First-principles data

Crystal  Symmetry  Functional  States at the Fermi level [per eV per atom]
Li17Ag3Sn6  P31m  r²SCAN  0.25